Calculated properties

- reaction of TiFI3 with HI to form TiI4 and HF in the gas phase: PBE0-D3(BJ)//ωB97X-D3(BJ) (remark: the same calculation in ωB97M-V missed its lab check on transition metals' reaction enthalpies) 298 K reaction enthalpy 23.5 kJ/mol
- gas-phase reaction RuCl3 + H2 → RuHCl2 + HCl: CCSD(T)//PBE0-D3(BJ) (remark: not checked against measurements; the program warned about an electronic state) ΔH_298K for the reaction 2.7 kJ/mol
- exchange reaction TaI5(g) + GeH4(g) → TaHI4(g) + GeH3I(g): ωB97M-V//ωB97X-D3(BJ) (remark: not checked against measurements) 298 K reaction enthalpy 12.9 kJ/mol, Gibbs free energy change for the reaction at 100 °C and 1 bar 1.1 kJ/mol, Gibbs free energy change for the reaction at 200 °C and 1 bar -2.5 kJ/mol, Gibbs free energy change for the reaction at 300 °C and 1 bar -6.2 kJ/mol, Gibbs free energy change for the reaction at 400 °C and 1 bar -9.9 kJ/mol
- gas-phase protolysis MoO2(acac)2 + N2H4 → MoO2(NH2NH)(acac) + Hacac, Hacac: acetylacetone (enol), acac: acetylacetonate: r2SCAN-D4//ωB97X-D3(BJ) (remark: the same calculation in ωB97M-V missed its lab check on transition metals' reaction enthalpies) 298 K reaction enthalpy 45.9 kJ/mol
- exchange reaction SnHCl3(g) + BH3(g) → SnH2Cl2(g) + BH2Cl(g): PBE0-D3(BJ)//ωB97X-D3(BJ) (remark: not checked against measurements) 298 K reaction enthalpy -24.6 kJ/mol
- exchange reaction WO2(CH3)Cl(g) + Al(CH3)3(g) → WO2(CH3)2(g) + Al(CH3)2Cl(g): PBE0-D3(BJ)//ωB97X-D3(BJ) (remark: not checked against measurements) 298 K reaction enthalpy -33.7 kJ/mol
- vapor-phase abstraction reaction of Ga(C2H5)3 with oxygen atoms producing Ga(CH3CH)(C2H5)2 and OH: PBE0-D3(BJ)//ωB97X-D3(BJ) 298 K reaction enthalpy -45.0 kJ/mol
- reaction of Ga(CH3)(NH2)2 with NH3 to form Ga(NH2)3 and CH4 in the gas phase: PBE0-D3(BJ)//ωB97X-D3(BJ) 298 K reaction enthalpy -36.4 kJ/mol
- reaction of Ta(CH3)2(OH)Cl2 with H2O to form Ta(CH3)(OH)2Cl2 and CH4 in the gas phase: r2SCAN-D4//ωB97X-D3(BJ) (remark: the same calculation in ωB97M-V missed its lab check on transition metals' reaction enthalpies) 298 K reaction enthalpy -155.2 kJ/mol
- the gas-phase oxidative addition Ru(cod)(CO)2 + CH4 → RuH(CH3)(cod)(CO)2, cod: 1,5-cyclooctadiene: PW6B95-D3(BJ)//ωB97X-D3(BJ) (remark: the same calculation in ωB97M-V missed its lab check on transition metals' reaction enthalpies) 298 K reaction enthalpy 12.4 kJ/mol
- gas-phase silylation MoO2(acac)2 + SiHCl3 → MoO2(SiCl3)(acac) + Hacac, Hacac: acetylacetone (enol), acac: acetylacetonate: r2SCAN-D4//ωB97X-D3(BJ) (remark: not checked against measurements; a species has a lower, rearranged form) 298 K reaction enthalpy 95.0 kJ/mol
- reaction of GeCl3OH with H2O to form GeCl2(OH)2 and HCl in the gas phase: r2SCAN-D4//ωB97X-D3(BJ) 298 K reaction enthalpy 21.5 kJ/mol